Calculated properties

We ran r2SCAN on a silver atom occupying a palladium lattice site in A15 V3Pd (1-in-8 replacement) and found that its lattice constant a is 4.788 Å, its mean distance from the doped site to its 12 nearest neighbours is 2.701 Å and its change in volume per atom is 0.471 %.
We ran mBEEF on MnNiCo6B4 [Amm2] and found that its net moment is 0.9 μB per atom.
When ScNi2Ge2(100) surface [I4/mmm] (3.9-Å-thick slab) is calculated with PBEsol, the density of states within about 0.2 eV of the Fermi level is 0.667 states/eV per atom.
When RbLiO(100) surface [Pnma] (9.7-Å-thick slab) is calculated with r2SCAN, the electron affinity is 1.0 eV.
When TiMo2Ga2(100) surface [P4/mbm] (13.3-Å-thick slab) is calculated with r2SCAN, the work function is 4.3 eV.
When an antimony atom occupying a selenium lattice site in Na3NbS2Se2 [Fmm2] (1-in-8 replacement) is calculated with r2SCAN (remark: doubtful: it includes the strain energy of another functional's geometry), the substitution energy is 3.0 eV.
We ran r2SCAN on a zinc atom occupying a gallium lattice site in V2RhGa [I4/mmm] (1-in-8 replacement) and found that its substitution energy is 0.8 eV.
When Mg substituting for Cu (6-fold site) in CuFeSe2 [P-42m] (1 in 8) is calculated with r2SCAN+rVV10, the net spin moment of the cell is 1 μB and the largest spin moment on one atom is 3.474 μB.
We ran r2SCAN-L on a neutral C vacancy (site 3 of 4) in Ta7NbC8 [P2/m] (32-atom cell) and found that its density of states within about 0.4 eV of the Fermi level is 0.335 states/eV per atom.
When a copper atom occupying a vanadium lattice site (6-fold site) in V3B2 [P4/mbm] (8.33% Cu doping) is calculated with r2SCAN, the density of states within about 0.4 eV of the Fermi level is 0.472 states/eV per atom.
We ran r2SCAN on YScPd4Sn2(11-20) surface [R-3m] (6.9-Å-thick slab) and found that its surface energy is 1.2 J/m².
When InGaN2(010) surface [Pmc21] (11.6-Å-thick slab) is calculated with BEEF-vdW (remark: doubtful: it includes the strain energy of another functional's geometry), the surface energy is 1.5 J/m².
We ran HSEsol+SOC on a (110) slab of Sc3BC3 (ca. 12 Å thick, in the ordered crystal's own setting, outermost Sc sites occupied by Zr) and found that its density of states within about 0.2 eV of the Fermi level is 0.213 states/eV per atom.
When MnNb2Ge [Ama2] is calculated with PBEsol (remark: doubtful), the energy of mixing from Mn3Ge and Nb3Ge in the Pm-3n structure is -23.87 meV/atom.
When a strontium atom occupying a cesium lattice site in CsCl2 [I4/mmm] (1-in-10 replacement) is calculated with PBEsol (remark: doubtful: the cell's symmetry or starting geometry may have kept it from a lower structure), the substitution energy is -2.0 eV.
We ran r2SCAN+D3(BJ) on a neutral Hf vacancy (site 2 of 4) in Hf4SSe5Te2 [P3m1] (36-atom cell) and found that its density of states within about 0.4 eV of the Fermi level is 0.115 states/eV per atom.
When a neutral chlorine-site vacancy in a sheet of LaH2Cl (supercell of 72 atoms) is calculated with r2SCAN+D3(BJ) (remark: doubtful), the electron affinity is 3.8 eV.
We ran r2SCAN+D3(BJ) on TiSe3 [P21/m] and found that its energy of formation is -1.0 eV per atom.
We ran PET-MAD-S 1.6 (machine-learned potential) on neutral interstitial aluminum in MgPtAl [Pnma] (24-atom host supercell, chemical potentials taken from the elemental phases) and found that its defect formation energy is 1.8 eV.
We ran HSE06 on SnSi9 [Cm] (remark: doubtful: the k-points may have missed a band edge, or a crossing of bands) and found that its theoretical widest gap near the Fermi level is 0.729 eV and its theoretical gap between filled and empty levels is 0.729 eV.
We ran PBEsol on Ti3SiO8 [Immm] and found that its shear modulus (Hill average) is 123.3 GPa, its Young's modulus (Hill average) is 315.7 GPa, its Poisson's ratio (Hill average) is 0.280, its longitudinal speed of sound in a polycrystal is 9.722 km/s, its transverse speed of sound in a polycrystal is 5.372 km/s and its elastic Debye temperature is 835.4 K.
We ran vdW-DF-cx on SrLaIr2Ga2(11-20) surface [P-3m1] (6.4-Å-thick slab) and found that its theoretical band gap is 0.0 eV.
We ran HSE06 on Cd3SSeTe [Pm] and found that its theoretical widest gap near the Fermi level is 1.222 eV and its theoretical gap between filled and empty levels is 1.222 eV.
We ran PBEsol on C substituting for Si in wadsleyite (Mg2SiO4) [Imma] (1 in 8) and found that its substitution energy is 6.0 eV.
We ran optB88-vdW on RuRh2Pd [P4/mmm] and found that its density of states within about 0.2 eV of the Fermi level is 1.175 states/eV per atom and its mean Fermi velocity is 4.334 10⁵ m/s.
We ran r2SCAN+rVV10 on a sheet of CrPS3Te [C2/m] (1 layer) and found that its ionization potential is 6.1 eV.
When CsOsNO3(010) surface [Pnma] (7.3-Å-thick slab) is calculated with r2SCAN+D3(BJ)-ATM, the surface energy is 0.2 J/m².
When a (110) slab of LaCN2F (film thickness ~13 Å, plane indexed on the ordered lattice) is calculated with PBEsol, the ionization potential is 5.4 eV.
We ran r2SCAN on Ti2Ta2AlC3 [P3m1] and found that its energy of formation is -0.8 eV per atom.
We ran PBEsol on a neutral Ti vacancy in AgCrTiS4 [P2/m] (28-atom cell) and found that its net spin moment of the cell is 10.01 μB and its largest spin moment on one atom is 2.524 μB.
We ran r2SCAN on the (101) surface of MgTi [P4/nmm] (13.7 Å film) and found that its mean distance to the nearest neighbour is 2.806 Å, its distance between the film's outermost nuclei is 12.43 Å and its shortest distance between two atoms is 2.656 Å.
We ran HSE12 on a neutral platinum-on-zirconium antisite defect in MgZr2Pt2 [P4/mbm] (supercell of 30 atoms) and found that its density of states within about 0.4 eV of the Fermi level is 0.468 states/eV per atom.